Simulation summary

PtCuCaGe<sub>2</sub>(100) surface (I-4m2, no. 119), slab thickness = 6.3 Å | HSE12+SOC | WF: 3.9 eV
Co<sub>2</sub>Cr(001) surface (Cmcm, no. 63), slab thickness = 7.8 Å | DFT-r2SCAN (remark: doubtful) | WF: 5.0 eV
AlAg<sub>3</sub>(11-20) surface (P-6m2, no. 187), slab thickness = 8.7 Å | DFT-PBEsol | electronic DOS in a window of about ±0.2 eV centered on the Fermi energy: 0.316 states/eV per atom
Sc<sub>4</sub>SbTeS<sub>3</sub> (Cm, no. 8) | DFT-PBEsol | electronic DOS in a window of about ±0.4 eV centered on the Fermi energy: 0.325 states/eV per atom | mixing energy relative to Sc<sub>4</sub>SbTe<sub>4</sub> and Sc<sub>4</sub>SbS<sub>4</sub> in the C2/m structure: 4.692 meV/atom
Mg<sub>5</sub>Se<sub>4</sub>Te(100) surface (I-4m2, no. 119), slab thickness = 6.4 Å | DFT-HSE06 | valence band maximum below the vacuum level: 5.9 eV
Sc2TiMnSi2 (P-4m2), Cu substituting for Mn, 1 in 4 | DFT-r2SCAN (remark: doubtful) | lattice constant a: 3.849 angstrom | lattice constant c: 7.003 angstrom | ⟨d<sub>NN</sub>⟩ (dopant site, 8-fold coordination): 2.665 angstrom | change in average atomic volume: -0.384 %
Ga<sub>2</sub>In<sub>6</sub>TeSe<sub>7</sub> (Cm, no. 8) | r2SCAN+D3(BJ) | effective mass of electrons: 0.13 m_e
IrP<sub>2</sub> (P2<sub>1</sub>/c, no. 14) | DFT-HSE06 | calculated width of the largest electronic gap close to E<sub>F</sub>: 1.278 eV | calculated energy gap between occupied and unoccupied states: 1.278 eV [expt.: optical gap = 1.1 eV (arsenopyrite, single crystal, 295 K, contains 0.24 wt% Sn and 0.006 wt% Cu, optical absorption)]